crystal, space group, case, theory, remark, result
hexagonal close-packed ruthenium, -, "substitutional Be atom (BeRu), 1/36 substitution", HSE06, -, electronic density of states near the Fermi level (within about 0.4 eV) 0.634 states/eV per atom
TaW2, P6_3/mmc, -, r2SCAN+SOC, -, formation enthalpy 0.08 eV/atom
V5Pd, C2/m, "(100) surface plane, 8.9-Å-thick slab", r2SCAN+D3(BJ), -, electronic density of states near the Fermi level (within about 0.2 eV) 0.971 states/eV per atom
1T-zirconium ditelluride, -, -, r2SCAN, -, electronic density of states near the Fermi level (within about 0.4 eV) 0.233 states/eV per atom
CuMoO4 (copper molybdate), Cmcm, -, r2SCAN, doubtful, hole effective mass (harmonic mean over directions) 5.411 m_0
Ru2CuZn9, P4/mmm, "neutral Ru vacancy (VRu), 48-site supercell", r2SCAN, -, electronic density of states near the Fermi level (within about 0.4 eV) 0.382 states/eV per atom
ZnB2C8N8 (zinc tetracyanoborate), P-3m1, "nanosheet, 1L", r2SCAN+D3(BJ), -, electron affinity χ 4.43 eV
AgAlSe2 (silver aluminium selenide), R-3m, "(10-10) surface plane, 5.4-Å-thick slab", PBEsol, -, work function Φ 5.01 eV
SrCa2N2, P-3m1, "(11-20) surface plane, 7.9-Å-thick slab", r2SCAN+rVV10, -, electron affinity χ 2.01 eV
HfTa5W6, Immm, "(001) surface plane, 13.7-Å-thick slab", LDA, -, work function Φ 4.74 eV
KAuCl2, C2/m, "(100) surface, 4.1 Å film", GAM, -, ionisation energy 6.20 eV
Ca7Sn2GeN2, Cmmm, "neutral Ca vacancy (VCa) (site 3 of 4), relative to the pure elements, supercell of 24 atoms", PET-MAD-S 1.6 (machine-learned potential), -, E_form 3.16 eV
Zr3Ga5, Cmcm, "Al-for-Ga substitution (AlGa) (site 1 of 3), 1/20 substitution", MACE-MPA-0 (machine-learned potential), -, substitution energy E_sub 0.17 eV
Ni2ZrGe2, P4/nmm, "(100) surface plane, 3.8-Å-thick slab", PBEsol, -, theoretical electronic band gap 0.00 eV
CoFe, Pm-3m, "(110) surface, 7.9 Å film", HSE12s, doubtful, work function Φ 4.82 eV
Sr4RhAg, -, "(010) slab, ca. 14 Å thick, in the ordered crystal's own setting", WC, -, electronic density of states near the Fermi level (within about 0.2 eV) 0.678 states/eV per atom
Hf2VCN2, P3m1, "(11-20) surface plane, 7.9-Å-thick slab", r2SCAN, -, electronic density of states near the Fermi level (within about 0.2 eV) 0.345 states/eV per atom
ordered Mg0.8Zn0.2Y, P4/mmm, -, HSE06, -, electronic density of states near the Fermi level (within about 0.4 eV) 0.803 states/eV per atom; VRH shear modulus G 28.97 GPa; Hill-averaged Young's modulus 71.85 GPa; c11 69.34 GPa; c12 32.90 GPa; c13 38.01 GPa
ordered ScTe0.5Se0.5, P-6m2, "neutral Sc vacancy (VSc), 36-site supercell", r2SCAN, -, electronic density of states near the Fermi level (within about 0.4 eV) 0.652 states/eV per atom
ScRhAu2, P4/mmm, -, r2SCAN, -, lattice parameter a 3.953 Å; c 4.232 Å
CuAlSe2 (copper aluminum diselenide), R3m, "(11-20) surface plane, 5.9-Å-thick slab", r2SCAN+rVV10, -, ionisation energy 5.18 eV
V4AuCuC2, P-6m2, -, PBEsol, -, formation enthalpy -0.36 eV/atom
MgY3Sc3Se8, R-3m, "neutral Se vacancy (VSe) (5-fold site), 30-site supercell", PBEsol, -, electronic density of states near the Fermi level (within about 0.4 eV) 0.326 states/eV per atom
AgCd2GaSe4, I-42m, -, PBEsol, -, formation enthalpy -0.49 eV/atom